Calculated properties

Q: What does r²SCAN+rVV10 give for tetragonal Mo2PrSi2C (P4/mmm, tetragonal) (remark: 4f levels left out)?
A: The calculated electronic band gap is 0.00 eV.

Task: estimate the r2SCAN meta-GGA result for the (6 3 1) facet of tetragonal Mo5W4 (I4/mmm, tetragonal).
Answer: work function φ 4.14 eV

Q: What does r2SCAN meta-GGA give for the (1 0 0) facet of cubic MnHf2 (Fd-3m, cubic)?
A: The E_surf is 1.99 J/m2.

Task: estimate the r2SCAN meta-GGA result for orthorhombic Sr2FeC2N2 (Ibam, orthorhombic).
Answer: calculated density 4.70 g/cm3, energy relative to competing phases 9 meV atom⁻¹ and E_coh 5.33 eV/atom

Q: What does r2SCAN meta-GGA give for the (100) surface of SrCaZn (Pnma)?
A: The E_surf is 0.54 J/m2.

Q: What does r2SCAN meta-GGA give for tetragonal NiCaSiN (P4/nmm, tetragonal)?
A: The calculated density is 4.20 g/cm3, the energy relative to competing phases is 4 meV atom⁻¹, the E_coh is 5.06 eV/atom and the electronic DOS g(EF) is 0.23 per eV per atom.

Task: estimate the r²SCANh result for monoclinic Ti6Ba2O11N2 (Cm, monoclinic).
Answer: formation energy per atom -3.13 eV/atom

Task: estimate the Boltzmann equation in the hybrid HSE06, with Au's mass set to 63.5 result for rhombohedral AuLuO2 (R-3m, rhombohedral) (temperature: 300, mass of: Au, mass: 63.5).
Answer: coherence fraction κC/κL at 300 K (HSE06 phonon BTE, one element's mass changed) 0.47 %, proportion of heat-carrying phonon scattering due to 4-phonon interactions at 300 K (Peierls-Boltzmann equation, HSE06 hybrid functional, one element assigned a different mass) 13.3 %, phonon mean free path at 50% cumulative lattice thermal conductivity at 300 K (BTE, HSE06, one element's mass changed) 176.7 nm, HSE06 phonon BTE thermal conductivity in the a direction at 300 K with a modified mass for one atomic species 17.93 W m⁻¹ K⁻¹, κph,b (300 K, HSE06 BTE, modified mass for one atomic species) 17.93 W m⁻¹ K⁻¹ and lattice thermal conductivity along the c axis at 300 K (BTE, HSE06) with the atomic mass of one element altered 24.19 W m⁻¹ K⁻¹

Q: What does r2SCAN meta-GGA give for orthorhombic Ag2SiTe2Se (Cmc2_1, orthorhombic)?
A: The calculated density is 5.63 g/cm3, the energy relative to competing phases is 62 meV atom⁻¹ and the E_coh is 3.07 eV/atom.

Q: What does r2SCAN meta-GGA give for orthorhombic Ga9Co2Dy3 (Immm, orthorhombic)?
A: The modulus of rigidity is 70 GPa and the Young's modulus is 171 GPa.

Q: What does r2SCAN meta-GGA give for Cu2ZnSiSe3S (Cm)?
A: The modulus of rigidity is 33 GPa and the Young's modulus is 86 GPa.

Task: estimate the HSE06 hybrid DFT result for BaCrF5 (P212121).
Answer: calculated electronic band gap 5.85 eV

Task: estimate the the bands' velocities (r²SCAN, with PBEsol's spin-orbit correction) result for TcIr (P-6m2).
Answer: r2SCAN plasma energy including any spin-orbit correction 7.73 eV

Q: What does linear response in r²SCAN give for tetragonal Cu2SmSi2 (I4/mmm, tetragonal)?
A: The electron-phonon coupling strength from r²SCAN with any correction for spin-orbit interaction is 0.23.

Q: What does r²SCAN+rVV10 with the gap of G0W0@r²SCAN, with independent particles give for zinc-blende gallium antimonide (gap: G0W0, wavelength: 365, period: 100, width: 30, height: 150)?
A: The film refractive index at 365 nm is 3.94 and the extinction coefficient k of the film at 365 nm is 1.75.

Q: What does r²SCAN with spin-orbit coupling, by independent particles and with the shift to HSE06's gap, where absorption reaches 1 per μm give for sillenite TiBi12O20 (gap: HSE06, wavelength: 633, thickness: 500) (remark: by direct transitions alone, 0.28 eV above the indirect gap)?
A: The photon energy at α = 1 × 10⁴ cm⁻¹ including spin-orbit coupling (SOC) is 3.52 eV.

Q: What does r2SCAN meta-GGA give for cubic Ir6Bi4O19 (I23, cubic)?
A: The calculated electronic band gap is 0.00 eV.

Task: estimate the HSE06 hybrid DFT result for tetragonal ZnMgSi2P4 (I-4, tetragonal).
Answer: a-axis lattice thermal conductivity at 300 K (BTE, HSE06) 19.54 W m⁻¹ K⁻¹, κph,b (300 K, HSE06 BTE) 19.54 W m⁻¹ K⁻¹, c-axis lattice thermal conductivity at 300 K from the Boltzmann transport equation with HSE06 19.58 W m⁻¹ K⁻¹, thermal-conductivity-weighted median phonon mean free path at 300 K from HSE06 BTE calculations 330.1 nm, isotopically pure mean κL at 300 K (HSE06, BTE) 20.19 W m⁻¹ K⁻¹ and Γ_4ph/Γ_total of heat-carrying modes (300 K, BTE, HSE06) 5.6 %

Task: estimate the r2SCAN meta-GGA result for tetragonal Ni4NaAs3 (P4/mmm, tetragonal).
Answer: signed spin polarisation of the current (majority +, minority −) 0.00 %, smallest principal value of the plasma frequency tensor 3.28 eV, maximum plasma frequency over all directions 5.22 eV, resistivity–mean free path product 10.5 10⁻¹⁶ Ω m², best-axis ρλ product 8.5 10⁻¹⁶ Ω m² and resistivity × electron MFP, worst axis 20.1 10⁻¹⁶ Ω m²

Task: estimate the r2SCAN meta-GGA result for diamond (carbon).
Answer: me* 0.39 m0
As measured, it has an electron mass of 0.386 m_e (diamond, single crystal, conductivity, time-resolved cyclotron resonance).

Task: estimate the r²SCAN+rVV10 result for the (1 1 1) facet of NaCs2SbCl6 double perovskite (Fm-3m, cubic).
Answer: E_surf 0.28 J/m2

Q: What does r2SCAN meta-GGA give for the (101) surface of LiCa3Ni (P21/m) (no spin)?
A: The work function φ is 2.86 eV.

Task: estimate the r2SCAN meta-GGA result for hexagonal Sn5GaMn6Zr (P-6m2, hexagonal).
Answer: average volume per atom 18.1 Å3/atom

Task: estimate the r2SCAN meta-GGA result for the (01-11) facet of rhombohedral Cu15Ca2Li2 (R-3m, rhombohedral).
Answer: E_surf 1.30 J/m2

Task: estimate the r²SCAN+rVV10 result for Dy3SnSe2 (Immm).
Answer: calculated density 8.30 g/cm3, energy relative to competing phases 0 meV atom⁻¹ and electronic DOS g(EF) 0.29 per eV per atom

Task: estimate the r2SCAN meta-GGA result for orthorhombic Nb3C (Pmmn, orthorhombic).
Answer: modulus of rigidity 90 GPa and Young's modulus 237 GPa

Q: What does Boltzmann equation in r²SCAN+U give for monoclinic VCaSi2O6 (C2/c, monoclinic)?
A: The wave-like tunneling fraction of the lattice thermal conductivity at 300 K from the Boltzmann transport equation with r2SCAN+U is 6.72 % and the average phonon linewidth-to-frequency ratio at 300 K from the Boltzmann transport equation with r2SCAN+U is 1.23 %.

Q: What does r²SCAN with the gap of HSE06, with independent particles give for β-Li2TiO3 (C2/c)?
A: The extinction coefficient k of the film at 633 nm is 0.00 and the film refractive index at 633 nm is 2.10.

Task: estimate the r²SCAN+rVV10 result for orthorhombic HgY3Te2 (Immm, orthorhombic).
Answer: modulus of rigidity 34 GPa and Young's modulus 86 GPa

Q: What does r2SCAN meta-GGA give for tetragonal HgCuAgSiSe4 (I-4, tetragonal)?
A: The average volume per atom is 24.1 Å3/atom.

Q: What does r2SCAN meta-GGA give for cubic MnU (I2_13, cubic)?
A: The net spin moment is 0.59 μB/atom.

Q: What does r²SCAN+rVV10 give for Hg2Zn2Te3S (C2)?
A: The net spin moment is 0.00 μB/atom.